DFT results

At the B2GP-PLYP-D3(BJ)//ωB97X-D3(BJ) level, the gas-phase dissociative electron attachment e⁻ + Fe(CO)4(NMe3) → Fe(CO)3(NMe3)⁻ + CO (remark: not checked against measurements; the double hybrid and the other functionals disagree) shows a 0 K thermochemical threshold energy of 2.72 eV. At the r²SCAN-D4//ωB97X-D3(BJ) level, the gas-phase ion-pair formation e⁻ + ScCp2H → ScCp2⁺ + H⁻ + e⁻ (remark: not checked against measurements) shows a 0 K thermochemical threshold energy of 7.31 eV. According to ωB97M-V//ωB97X-D3(BJ), the gas-phase ion-pair formation e⁻ + P(NEt2)2(OH) → P(NEt2)2⁺ + OH⁻ + e⁻ (remark: not checked against measurements) has a 0 K thermochemical threshold energy of 7.67 eV. According to ωB97M-V//ωB97X-D3(BJ), the gas-phase dissociative ionization e⁻ + LaCp2H → LaCp2⁺ + H + 2 e⁻ (remark: not checked against measurements) has a 0 K thermochemical threshold energy of 7.54 eV. At the r²SCAN-D4//ωB97X-D3(BJ) level, the gas-phase ion-pair formation e⁻ + Mo(vtms)(CO)4 → Mo(vtms)(CO)3⁻ (rearranged) + CO⁺ + e⁻ (vtms: vinyltrimethylsilane) (remark: not checked against measurements; a structure keeps a stray imaginary mode) shows a 0 K thermochemical threshold energy of 13.73 eV. According to B2GP-PLYP-D3(BJ)//ωB97X-D3(BJ), the gas-phase dissociative ionization e⁻ + Ni(CO)2(NCMe) → Ni(CO)(NCMe) + CO⁺ + 2 e⁻ (NCMe: acetonitrile) (remark: not checked against measurements) has a 0 K thermochemical threshold energy of 15.30 eV. According to PBE0-D3(BJ)//ωB97X-D3(BJ), the gas-phase dissociative ionization of PCl2[N(SiMe3)2] by electron impact into PCl2⁺, neutral N(SiMe3)2 and 2 electrons (hmds: bis(trimethylsilyl)amido) (remark: not checked against measurements) has a 0 K thermochemical threshold energy of 12.25 eV. At the r²SCAN-D4//ωB97X-D3(BJ) level, the gas-phase dissociative ionization e⁻ + Si(NMe2)(OMe)3 → Si(OMe)3 + NMe2⁺ (rearranged) + 2 e⁻ (remark: not checked against measurements) shows a 0 K thermochemical threshold energy of 9.99 eV.